| Compound | Case | Method | Remark | Shortest interatomic distance from the N atom to a bonded neighbour, O, charge state +4 [angstrom] | IAO-based partial atomic charge on N at total charge +4 [e] | Hirshfeld spin moment of the N atom carrying the most spin, charge state +4 [μB] |
|---|---|---|---|---|---|---|
| an O vacancy with added N near the interface of amorphous Al2O3 on amorphous InGaZnO4 | 1.5 Å into the amorphous InGaZnO4 from interface 1 | HSE06 | one site in one model; the defect moves or rebonds away from this site | 1.282 | 0.11 | 0.53 |